[PBEsol on r2SCAN geometries] Al on Ni's site in amorphous Ni50Zr50, mean over sites (remark: not checked against measurements; a learned potential made the glass; only 2 sites gave a value; sites were chosen for an easy hop of the host's atom): barrier to hop into a neighbouring Ni vacancy = 0.38 eV